Simulation summary

Calculations on Cu5Ag (P4/mmm) with r²SCAN yield a modulus of rigidity (G) of 44 GPa and a Young's modulus of 121 GPa.
Calculations on Sc3ZrO (R3m) with r²SCAN yield a modulus of rigidity (G) of 33 GPa and a Young's modulus of 87 GPa.
With r²SCAN+rVV10, we obtain for KDySe4 (P4/nbm) a modulus of rigidity (G) of 26 GPa and a Young's modulus of 64 GPa.
With r²SCAN, we obtain for Sc5Ni2Bi (I4/mcm) a modulus of rigidity (G) of 16 GPa and a Young's modulus of 44 GPa.
With r²SCAN, we obtain for Y10Sn3Sb3 (P-62m) a modulus of rigidity (G) of 45 GPa and a Young's modulus of 110 GPa.
Calculations on rhombohedral zinc indium sulfide with r²SCAN+rVV10 yield a modulus of rigidity (G) of 21 GPa and a Young's modulus of 55 GPa.
With r²SCAN, we obtain for AlB2-type yttrium diboride a modulus of rigidity (G) of 158 GPa and a Young's modulus of 360 GPa.
With r²SCAN, we obtain for Pd2SnAs (P2_1/c) a modulus of rigidity (G) of 26 GPa and a Young's modulus of 73 GPa.
With r²SCAN, we obtain for L12 Pd3Au (Pm-3m) a modulus of rigidity (G) of 48 GPa and a Young's modulus of 133 GPa.
Calculations on BiNiO(AsO4) (P-1) with r²SCAN+U yield a modulus of rigidity (G) of 41 GPa and a Young's modulus of 104 GPa.
With r²SCAN, we obtain for Ti3VMo (R3m) a modulus of rigidity (G) of 45 GPa and a Young's modulus of 121 GPa.
With r²SCAN+U, we obtain for KBaGdMo3O12 (Cc) a modulus of rigidity (G) of 28 GPa and a Young's modulus of 73 GPa.
Calculations on LaFeSi (P4/nmm) with r²SCAN+rVV10 yield a modulus of rigidity (G) of 31 GPa and a Young's modulus of 80 GPa.
With r²SCAN+U, we obtain for fingerite (Cu11V6O26) a modulus of rigidity (G) of 43 GPa and a Young's modulus of 110 GPa.
Calculations on ZrWRe (Imma) with r²SCAN yield a modulus of rigidity (G) of 80 GPa and a Young's modulus of 217 GPa.
With r²SCAN, we obtain for Mg2SiO4 (Cmc21) a modulus of rigidity (G) of 103 GPa and a Young's modulus of 261 GPa. Experiment gives Mg2SiO4 (forsterite, Pnma) a shear modulus of 81.6 GPa and a Young's modulus of 201.39 GPa.
With r²SCAN+D4, we obtain for TiTeS (P2_1/m) a modulus of rigidity (G) of 16 GPa and a Young's modulus of 40 GPa.
With r²SCAN, we obtain for Pt7InGe2 (I4/mmm) a modulus of rigidity (G) of 57 GPa and a Young's modulus of 158 GPa.
Calculations on Ba7Pt5 (C2/m) with r²SCAN yield a modulus of rigidity (G) of 13 GPa and a Young's modulus of 33 GPa.
Calculations on Ag2InGaS4 (I-4) with r²SCAN yield a modulus of rigidity (G) of 17 GPa and a Young's modulus of 48 GPa.
With r²SCAN+rVV10, we obtain for Mg2HgTe3 (Imm2) a modulus of rigidity (G) of 13 GPa and a Young's modulus of 35 GPa.
With r²SCAN, we obtain for Zr5CuSn3 (P6_3/mcm) a modulus of rigidity (G) of 70 GPa and a Young's modulus of 176 GPa.
With r²SCAN, we obtain for wurtzite-stannite Cu2CdSiSe4 a modulus of rigidity (G) of 26 GPa and a Young's modulus of 68 GPa.
With r²SCAN+U, we obtain for Na4NiO4 (P-1) a modulus of rigidity (G) of 27 GPa and a Young's modulus of 71 GPa.
Calculations on palladium sulfite (P2_1/m) with r²SCAN+rVV10 yield a modulus of rigidity (G) of 24 GPa and a Young's modulus of 62 GPa.
Calculations on LiBeAs (P4/nmm) with r²SCAN+rVV10 yield a modulus of rigidity (G) of 39 GPa and a Young's modulus of 95 GPa.
With r²SCAN, we obtain for MgZr2 (R-3m) a modulus of rigidity (G) of 45 GPa and a Young's modulus of 112 GPa.
With r²SCAN+rVV10, we obtain for CuIn2AsTe2 (I-4m2) a modulus of rigidity (G) of 24 GPa and a Young's modulus of 62 GPa.
Calculations on Ba12PtAu6 (R-3) with r²SCAN yield a modulus of rigidity (G) of 7 GPa and a Young's modulus of 20 GPa.
With r²SCAN, we obtain for tetragonal LaC2 (I4/mmm) a modulus of rigidity (G) of 39 GPa and a Young's modulus of 103 GPa.
With r²SCAN, we obtain for CaAlF5 (P21/c) a modulus of rigidity (G) of 36 GPa and a Young's modulus of 93 GPa.
With r²SCAN, we obtain for MgCd2O3 (Cmc2_1) a modulus of rigidity (G) of 25 GPa and a Young's modulus of 71 GPa.